{"formula": "Al2FeF9", "sg": "P-3m1, No. 164", "case": "(0001) in-plane biaxial strain of +2%", "xc": "RPBE+U", "maximum site-projected spin moment [μB]": 4.477}
{"formula": "SnZnO2", "sg": "P4/nmm, No. 129", "case": "external pressure of 4 GPa", "xc": "rev-vdW-DF2", "volume change [%]": -5.935}